Simulation summary

## monoclinic La6PSe2S3 in C2/m, monoclinic
r²SCAN+rVV10 results
imaginary part of the dielectric constant due to interband transitions at 0.5 eV: 33
imaginary part of the dielectric constant due to interband transitions at 0.75 eV: 8.4
imaginary part of the dielectric constant due to interband transitions at 1 eV: 4.0
imaginary part of the dielectric constant due to interband transitions at 1.25 eV: 2.3
imaginary part of the dielectric constant due to interband transitions at 1.5 eV: 1.6
imaginary part of the dielectric constant due to interband transitions at 2 eV: 1.6

## trigonal Sr3Au6Sn2Si in P-3m1, trigonal
r²SCAN results
total DOS at the Fermi energy calculated with SOC: 0.36 per eV per atom

## hexagonal Ba2Zn2As2O in P63/mmc, hexagonal
r²SCAN results
compression modulus: 59 GPa

## tetragonal LaNiBi2 in P4/nmm, tetragonal
r²SCAN+rVV10 results
principal component of the electric field gradient at the lanthanum site: -3.08 ×10²¹ V/m²
asymmetry parameter of the electric field gradient at La: 0.00
La quadrupolar coupling constant C_Q (absolute value): 15.4 MHz
highest La NQR frequency: 3.29 MHz
principal component of the electric field gradient at the nickel site: 0.80 ×10²¹ V/m²
asymmetry parameter of the electric field gradient at Ni: 0.00